Computed values

| crystal | space group | case | theory | remark | substitution energy [eV] |
|---|---|---|---|---|---|
| ordered SbTe$_{0.5}$Se$_{0.5}$ | P3m1 | Cl incorporated on the Se sublattice (site 1 of 3), substituted fraction x = 1/12 | PET-MAD-S 1.6 (machine-learned potential) | doubtful: it includes the strain energy of another functional's geometry | -0.04 |